DFT results

- a-In–Ga–Zn–O with cation ratio In:Ga:Zn = 1:3:6, Zn atom (bonded to 4 O; to 5 O without the defect; 2.01 Å from the defect) at an O vacancy holding one H (charge -1; as H on metal; the missing O was bonded to 1 Ga and 3 Zn; nearest metals Ga at 1.7 Å, Zn at 2.0 Å, Zn at 2.7 Å, Zn at 3.1 Å and Zn at 3.2 Å): LAK on r²SCAN geometries (remark: such values missed their lab check; a learned potential made the glass; it may ionize in a larger cell; metals trap two of the electrons, and in HSE06 such forms are almost never as stable as charge +1; the sign means little, as η is near 1) C_Q (e²qQ/h) of ⁶⁷Zn -31.5 MHz
- gaseous SiFCl2I⁺, doublet, cation of: dichlorofluoroiodosilane: ωB97X-D3(BJ) minimum bond angle θ(Cl–Si–I) 98 deg, ∠(Cl–Si–I)_max 107 deg, θ_F-Si-I 103 deg